DFT results

compound	symmetry	theory	mean distance from Mo to its 6 nearest neighbours [Å]
Mo3IrO8	P2/m	DFT (r2SCAN)	2.017